DFT results

* tetragonal Fe4 Ru1 Zr5(1 0 1) surface (space group #123), film thickness 6.2 Å: PET-OMat-S (machine-learned potential) surface energy σ 2.20 J/m2